1. C2MgO6Sn (space group No. 148), temperature: 300: self-consistent phonons (a learned potential corrected by r²SCAN, on DFT's structure as the potential relaxed it when warm) static ω_min in the supercell (SCPH, r2SCAN-corrected ML potential, T = 300 K) 29 1/cm, lowest static phonon frequency among unit-cell-doubling modes at 300 K from SCPH using an r²SCAN-corrected interatomic potential 29 1/cm, lowest static optical phonon frequency at Γ (SCPH, r²SCAN-corrected potential, 300 K) 82 1/cm, static frequency of the softest zone-centre optic mode, when that mode is polar, from SCPH at 300 K using an r²SCAN-corrected interatomic potential 82 1/cm, SCPH anharmonicity parameter σ at T = 300 K with quantum nuclear motion, using an interatomic potential corrected to the r2SCAN level 0.25, volume at 300 K from SCPH with an r2SCAN-corrected machine-learned potential 11.59 Å3/atom
2. AgAlGeSe4 (space group I-4): G₀W₀@r²SCAN, with spin-orbit coupling where it matters, at 300 K DOS mass of electrons mde from G0W0 quasiparticle bands 0.24 m_0
3. KNbO6W (space group No. 46): r²SCAN+rVV10 crystal density 4.86 g cm⁻³, decomposition energy (negative if stable) 6 meV per atom, cohesive energy 6.30 eV per atom
4. Li3NbS4 (space group No. 215): r²SCAN+rVV10 heat of formation -1.3 eV per atom
5. Tm5S7 (space group C2/m): r²SCAN+rVV10 bulk modulus 92 GPa
6. AuBiNa (space group No. 216): the Boltzmann equation for a metal (r²SCAN, scaled by Ziman's formula, with PBEsol's spin-orbit correction) electrical resistivity due to phonon scattering at 77 K in the Ziman approximation, using r2SCAN with any correction for spin-orbit interaction 6.73 micro-ohm cm
7. Al3Zr2 (space group No. 43): DFT (r2SCAN) V/N 19 Å3/atom
8. Mg3MnO4 (space group No. 139): harmonic phonons (r²SCAN+U, with PBEsol+U's Born charges) lowest optical phonon frequency at Γ from r2SCAN+U (negative if imaginary) 225 1/cm, ⟨ωph⟩ (r2SCAN+U) 358 1/cm, r2SCAN+U ZPE 66.7 meV per atom, maximum phonon frequency (r2SCAN+U) 661 1/cm, r2SCAN+U lattice heat capacity per unit volume at 298 K in the harmonic approximation 3.276 MJ/(m³·K)
9. P2SrZn2 (10-11) surface (space group No. 164): r²SCAN+rVV10 γ_surf 0.6 J/m^2
10. CdSeTeZn (space group No. 160): r²SCAN+rVV10 shear elastic modulus 19 GPa, Young's modulus E 51 GPa
11. Y2Ge (space group Pnma): r²SCAN+rVV10 heat of formation -0.8 eV per atom
12. BaCu2S2 (space group No. 62): DFT (r2SCAN) ε_elec from r2SCAN 7.94